Simulation summary

When an O atom (bonded to 2 In, 1 Ga and 1 Zn; 3.66 Å from the defect) at an O vacancy (charge +2; the missing O was bonded to 2 In and 1 Ga; nearest metals In at 2.4 Å, Ga at 2.5 Å, In at 2.6 Å, Ga at 3.2 Å and In at 3.4 Å) in amorphous InGaZnO4 of low density (5.24 g/cm³) is calculated with LAK on r2SCAN geometries (remark: such values missed their lab check; a learned potential made the glass), the oxygen-17 quadrupolar coupling C_Q is -3.87 MHz.